amorphous In-Ga-Zn oxide (In:Ga:Zn = 3:1:2), O atom (bonded to 3 In and 1 Zn at 2.02 to 2.28 Å), defect-free, quenched sample 6 by r2SCAN with semicore states (remark: such values missed their lab check; a learned potential made the glass) -> ¹⁷O NMR quadrupolar coupling parameter C_Q -1.96 MHz
a-InGaZnO4, O atom (bonded to 1 Ga and 2 Zn; 3.63 Å from the defect) at interstitial H (charge +1; as a hydroxyl; nearest metals Zn at 2.4 Å, Zn at 2.5 Å, Zn at 2.6 Å, In at 2.7 Å and Zn at 2.9 Å) by DFT-r2SCAN (remark: such values missed their lab check; a learned potential made the glass; includes a lasting rearrangement of the glass) -> ¹⁷O NMR quadrupolar coupling parameter C_Q 3.91 MHz, ηQ 0.78
amorphous In-Ga-Zn oxide (In:Ga:Zn = 1:1:2), O atom (neighbours Ga at 1.88 Å (which has 4 O), Zn at 1.99 Å (5 O), Zn at 2.18 Å (4 O), In at 2.23 Å (6 O); 2.59 Å from the defect) at interstitial H (charge -1; as H on metal; nearest metals Zn at 1.7 Å, In at 2.1 Å, Zn at 2.3 Å, Ga at 2.6 Å and In at 3.2 Å) by HSE06 on r2SCAN geometries (remark: such values missed their lab check; a learned potential made the glass; usually not the lowest form at this charge) -> ¹⁷O NMR quadrupolar coupling parameter C_Q 3.02 MHz, ηQ 0.82
amorphous 4:2:3 indium-gallium-zinc oxide, O atom (neighbours Zn at 2.09 Å (which has 3 O), In at 2.12 Å (5 O), In at 2.15 Å (6 O), In at 2.20 Å (6 O); 2.58 Å from the defect) at an O vacancy holding one H (charge +1; as H on metal; the missing O was bonded to 1 In, 1 Ga and 2 Zn; nearest metals Zn at 1.8 Å, Zn at 2.1 Å, In at 2.5 Å, Ga at 2.9 Å and Zn at 3.4 Å) by LAK on r2SCAN geometries (remark: such values missed their lab check; a learned potential made the glass) -> ¹⁷O NMR quadrupolar coupling parameter C_Q 1.94 MHz, ηQ 0.73
indium gallium oxide (amorphous, 1 In per 1 Ga), O atom (bonded to 2 In and 1 Ga; 2.81 Å from the defect) at an O vacancy (charge +2; the missing O was bonded to 1 In and 3 Ga; nearest metals In at 2.0 Å, Ga at 2.3 Å, Ga at 2.5 Å, Ga at 2.6 Å and Ga at 2.9 Å) by LAK on r2SCAN geometries (remark: such values missed their lab check; a learned potential made the glass) -> ¹⁷O NMR quadrupolar coupling parameter C_Q 5.65 MHz
indium zinc oxide (amorphous, 1 In per 1 Zn), O atom (bonded to 3 In and 1 Zn at 2.04 to 2.22 Å), sample 3, generated by quenching, no defect introduced by HSE06 on r2SCAN geometries (remark: such values missed their lab check; a learned potential made the glass) -> ¹⁷O NMR quadrupolar coupling parameter C_Q -2.16 MHz
amorphous In-Ga-Zn oxide (In:Ga:Zn = 1:3:2), O atom (bonded to 1 In, 1 Ga and 1 Zn at 1.81 to 2.11 Å) (the lower in coupling of 2 such), defect-free, quenched sample 7 by LAK on r2SCAN geometries (remark: such values missed their lab check; a learned potential made the glass) -> ¹⁷O NMR quadrupolar coupling parameter C_Q 4.89 MHz
a-In2O3, O atom (bonded to 3 In at 2.05 to 2.11 Å), sample 3, generated by quenching, no defect introduced by DFT-r2SCAN (remark: such values missed their lab check; a learned potential made the glass) -> ¹⁷O NMR quadrupolar coupling parameter C_Q 5.04 MHz, ηQ 0.62
indium zinc oxide (amorphous, 2 In per 1 Zn), O atom (bonded to 2 In and 1 Zn; 2.90 Å from the defect) at an O vacancy (charge 0; the missing O was bonded to 3 In and 1 Zn; nearest metals In at 1.7 Å, Zn at 1.8 Å, In at 2.2 Å, In at 3.0 Å and In at 3.3 Å) by DFT-r2SCAN (remark: such values missed their lab check; a learned potential made the glass; it may ionize in a larger cell) -> ¹⁷O NMR quadrupolar coupling parameter C_Q 5.05 MHz, ηQ 0.53
indium zinc oxide (amorphous, 1 In per 2 Zn), O atom (bonded to 3 In and 1 Zn; 2.71 Å from the defect) at an O vacancy (charge 0; the missing O was bonded to 4 In; nearest metals In at 1.7 Å, In at 1.8 Å, In at 2.5 Å, Zn at 2.9 Å and In at 2.9 Å) by DFT-r2SCAN (remark: such values missed their lab check; a learned potential made the glass; includes a lasting rearrangement of the glass) -> ¹⁷O NMR quadrupolar coupling parameter C_Q 2.74 MHz, ηQ 0.51
amorphous 10:1:1 indium-gallium-zinc oxide, O atom (bonded to 4 In; 2.72 Å from the defect) at an O vacancy holding one H (charge +1; as H on metal; the missing O was bonded to 3 In; nearest metals In at 2.1 Å, In at 2.3 Å, In at 2.4 Å, In at 2.9 Å and Zn at 3.2 Å) by DFT-r2SCAN (remark: such values missed their lab check; a learned potential made the glass) -> ¹⁷O NMR quadrupolar coupling parameter C_Q 4.42 MHz, ηQ 0.36
amorphous 1:4:1 indium-gallium-zinc oxide, O atom (bonded to 1 In and 2 Ga; 3.47 Å from the defect) at an O vacancy holding two H (charge +2; as one H on metal and a hydroxyl; the missing O was bonded to 1 In and 2 Ga; nearest metals Ga at 1.6 Å, Ga at 2.0 Å, In at 2.6 Å, Ga at 3.2 Å and Ga at 3.3 Å) by LAK on r2SCAN geometries (remark: such values missed their lab check; a learned potential made the glass) -> ¹⁷O NMR quadrupolar coupling parameter C_Q 3.58 MHz